When K2Si2S5 [#146] is calculated with r²SCAN+rVV10, the V/N is 28.1 Å³ per atom.
When ThScMn4 [#36] is calculated with r2SCAN, the density is 7.31 g cm⁻³, the energy relative to competing phases is 10 meV/atom, the cohesive energy is 3.88 eV per atom and the density of states at the Fermi level is 0.85 per eV per atom.
When TlSbAs2O6 [#164] is calculated with r²SCAN+rVV10, the V/N is 18.8 Å³ per atom.
We ran r²SCAN+rVV10 on LiEuInS3 [#63] and found that its density is 5.09 g cm⁻³, its energy relative to competing phases is 69 meV/atom, its cohesive energy is 4.16 eV per atom and its density of states at the Fermi level is 0.16 per eV per atom.
We ran r2SCAN on Sr3Ir2O9 [C2] and found that its V/N is 12.7 Å³ per atom.
When Te [#221] is calculated with PBE, the formation enthalpy is 0.05 eV per atom. Measurements on Te (amorphous) find a formation enthalpy of 2.7 kcal/mol (298 K, amorphous precipitate).
We ran r²SCAN+U on Ni3O4 [#139] (remark: the magnetic order is undecided) and found that its magnetization M is 0.57 Bohr magnetons per atom.
We ran r²SCAN+rVV10 on AlPO4 [#166] and found that its formation enthalpy is -2.85 eV per atom. When AlPO4 (phase not stated) is measured, the formation enthalpy is -1733 kJ/mol (298 K).
We ran r2SCAN on CaPd5 [#191] and found that its density is 8.85 g cm⁻³, its energy relative to competing phases is 8 meV/atom, its cohesive energy is 4.14 eV per atom and its density of states at the Fermi level is 0.89 per eV per atom.
When Hg3F2 [#64] (start: r²SCAN) is calculated with GW (G₀W₀@r²SCAN), the calculated energy gap is 1.85 eV.
We ran r2SCAN on KAsSe2 [#9] and found that its density is 3.53 g cm⁻³, its energy relative to competing phases is -20 meV/atom and its cohesive energy is 2.92 eV per atom.
When NaOH [#57] is calculated with r2SCAN, the modulus of rigidity (G) is 26 GPa and the Young's modulus is 66 GPa.
We ran r²SCAN+D4 on BiCdO2Cl [#11] and found that its formation enthalpy is -1.43 eV per atom.
We ran PBE on PbBeSiO4 [#173] and found that its V/N is 13.0 Å³ per atom.
When KSbSe2 [P2/c] is calculated with PBE, the density is 3.83 g cm⁻³, the energy relative to competing phases is 7 meV/atom and the cohesive energy is 2.91 eV per atom.
We ran r²SCAN+rVV10 on Tl2CdZrSe4 [#121] and found that its magnetization M is 0.00 Bohr magnetons per atom.